{"formula": "F-passivated 2×1 Si(100) surface with each dimer atom capped by a single F", "case": "one impact of a neutral 75 eV Ar atom, impinging normally, impact parameters 1.31 Å (Si, 2.5 Å below the top) and 0.63 Å (Si, 3.9 Å below the top), slab 0 K, depth below the host's uppermost atom, negative if above", "xc": "r2SCAN molecular dynamics", "remark": "the slab is thin for this impact; one trajectory, not a mean", "depth of the projectile at t = 550.6 fs [Å]": 3.49}